Simulation summary

a HfGa3/In2AsP (001) stack was studied in r2SCAN meta-GGA, where its interface energy equals 0.49 J/m².
Within r²SCAN+rVV10, cubic NdPt2 (110)/cubic K2SnCl6 (110) is found to have a shortest distance across of 2.49 Å and an interface dipole of -1.21 eV.
Within HSE06 + spin-orbit coupling, the ZnSTe (75% Te)/CdSSe (93.75% Se) heterojunction on a (001) GaSb substrate is found to have an electron barrier from the first layer into the second of -0.954 eV, a hole barrier from the first layer into the second of 0.734 eV, a calculated first layer's gap of 1.631 eV and a calculated second layer's gap of 1.412 eV.
a Rh/6H-SiC (000-1) stack was studied in r2SCAN meta-GGA, where its interface energy equals -0.27 J/m².